First-principles data

Formula & Space group & Case & Theory & Remark & Result \\
\hline
Ti2GeO6 & C2/c, No. 15 & - & MACE-MPA-0 (machine-learned potential) & - & cell volume per atom 20.1 Å3/atom \\
ScAuGa & P-62m, No. 189 & zinc substitutional on gallium (Zn_Ga), dopant: Zn, 16.7% & HSE06 hybrid DFT & doubtful & electronic DOS in a window of about ±0.4 eV centered on the Fermi energy 0.266 states/eV per atom \\
Mn27Co2 & Cm & close pair & DFT (PBEsol) & - & electronic DOS in a window of about ±0.4 eV centered on the Fermi energy 1.282 states/eV per atom; spin polarisation near the Fermi level 3.83 %; total spin moment m_s of the cell 5.192 Bohr magnetons; maximum local spin moment 1.713 Bohr magnetons; pair interaction energy E_int (negative values indicate attraction) -0.298 eV \\
Mg3Sc12Zr & P4/mmm & Hf substituting for Sc (site 2 of 5), 1 in 24 & optB88-vdW & - & electronic DOS in a window of about ±0.4 eV centered on the Fermi energy 1.628 states/eV per atom \\
Nb2Zn3Ga & R-3m, No. 166 & - & r2SCAN meta-GGA & - & cell parameter a 4.983 angstrom; lattice constant c 12.44 angstrom \\
Sn3Ge4Si5 & Cm, No. 8 & antimony substitutional on tin (Sb_Sn) (next to 2 Ge, 1 Si and 1 Sn), on 1 of 6 sublattice sites & r2SCAN meta-GGA & - & electronic DOS in a window of about ±0.4 eV centered on the Fermi energy 0.203 states/eV per atom \\
LaPdCuGa & R3m & (11-20) surface, 6.5 Å film & r2SCAN meta-GGA & - & work function φ 3.52 eV \\
MgLaPt & P4/nmm, No. 129 & iridium substitutional on platinum (Ir_Pt), on 1 of 8 sublattice sites & optB88-vdW & - & electronic DOS in a window of about ±0.4 eV centered on the Fermi energy 0.680 states/eV per atom \\
ZrNi5Al4 & P4/mmm, No. 123 & - & PET-OMat-S (machine-learned potential) & - & Hill-averaged shear modulus G_H 54.38 GPa; isotropic Young's modulus in the Voigt–Reuss–Hill (VRH) scheme 145.5 GPa; elastic stiffness coefficient c11 171.9 GPa; elastic stiffness coefficient c12 140.6 GPa; elastic stiffness coefficient c13 130.2 GPa; elastic stiffness coefficient c33 206.2 GPa \\
YNbAsO & P4/nmm, No. 129 & neutral missing niobium atom (v_Nb), 32-site supercell, all Δμ = 0 relative to the elemental phases & AM05 & doubtful: it includes the strain energy of another functional's geometry & ΔE_f 1.74 eV \\
ZrTiGe2O8 & Cm, No. 8 & neutral titanium antisite on the germanium site (Ti_Ge) (5-fold site), 36 atoms per supercell & DFT (PBEsol) & - & avg. 1NN radial relaxation around the defect (+ outward, − inward) 0.038 angstrom; maximum host-atom displacement 0.097 angstrom \\
AgPbAsS3 & P21/c & (001) surface, 3.6 Å film & HSE12 & - & calculated band gap 2.66 eV \\
LiCu8 & C2/m, No. 12 & - & OFR2 & - & calculated band gap 0.00 eV \\
Pd5AgSe & P4/mmm, No. 123 & platinum substitutional on palladium (Pt_Pd) (12-fold site), on 1 of 20 sublattice sites & DFT-LDA & doubtful: it includes the strain energy of another functional's geometry & ΔE_sub 0.11 eV \\
ordered Sr0.8Ca0.2Te & I4/mmm, No. 139 & - & r2SCAN meta-GGA & - & cell parameter a 4.703 angstrom; lattice constant c 33.19 angstrom \\
ScHfSn & - & (100)-oriented film, ~8 Å thick ({110} of the parent tetragonal lattice), outermost Sc replaced by Lu & HSE06 hybrid DFT & - & calculated band gap 0.00 eV \\
La2Rh3Ge & P63/mmc & (10-10) surface, 9.7 Å film & r2SCAN meta-GGA & - & surface energy σ 1.25 J m⁻² \\
Ba4Cu3 & C2/m, No. 12 & - & HSE06 hybrid DFT & - & Debye temperature from elastic constants 134.0 K \\
Pb4SSe2Te & P4/mmm & - & r2SCAN meta-GGA & - & cell volume per atom 30.2 Å3/atom \\
Fe3Al & Fm-3m, No. 225 & gallium substitutional on iron (Ga_Fe) (next to 8 Fe), dopant: Ga, 16.7% & PBEsol+DMFT & - & largest long-lived d-shell local moment in the paramagnetic state 2.263 Bohr magnetons; maximum equal-time d-shell moment 2.573 Bohr magnetons \\
Li2MgGeS4 & I-4, No. 82 & neutral sulfur antisite on the germanium site (S_Ge), 32-site supercell, all Δμ = 0 relative to the elemental phases & rev-vdW-DF2 & doubtful: it includes the strain energy of another functional's geometry & ΔE_f 3.40 eV \\
MoCoNi2Si5(010) surface & Imm2, No. 44 & 7.6 Å thick film & r2SCAN meta-GGA & - & work function φ 4.54 eV \\
chalcopyrite ZnSnAs2 & I-42d & Zr substituting for Sn, 1 in 8 & r2SCAN meta-GGA & - & cell parameter a 5.871 angstrom; lattice constant c 11.76 angstrom; average distance from the dopant site to its 4 nearest neighbors 2.611 angstrom; change in average atomic volume 0.145 % \\
Sc2InSe(11-20) surface & P63/mmc, No. 194 & 3.6 Å thick film & DFT (PBEsol) & - & electronic DOS in a window of about ±0.2 eV centered on the Fermi energy 1.202 states/eV per atom \\